* bare NiAl(110), surface Al atom (bonded to 6 Ni and 4 Al, and to Se of the adsorbate; level with the adsorbate-free surface's top heavy atom; one of 2 alike) beside reacted H2Se (split into Se (on Al and Ni) and 2 × H (on Ni)), coverage 1.08 per nm²: PBEsol ΔSCF on r²SCAN+rVV10 geometries (remark: its lab check passed, but had no case like this; other products may be lower) Al 2p3/2 core-level shift with respect to the substrate line 0.36 eV